PBEsol predicts that the (100) surface of TeSe (C2) (16.7 Å film) has a surface energy of 0.52 J/m2.

PBE gives the (11-20) facet of Cu1 In1 S1 Se1 (R3m, rhombohedral) (thickness t = 6.0 Å) a surface energy of 0.30 J/m2.

PBEsol gives the (100) surface of TiO2(B) (C2/m) (11.7 Å film) (remark: doubtful: it includes the strain energy of another functional's geometry) a surface energy of 0.79 J/m2. In the lab, TiO2 (rutile, P42/mnm) shows a mean surface energy of 2.2 J/m² (calorimetry).

PBEsol predicts that the (010) facet of Ag1 In1 Sn1 (Cm, monoclinic) (thickness t = 6.4 Å) (remark: doubtful: it includes the strain energy of another functional's geometry) has a surface energy of 0.67 J/m2.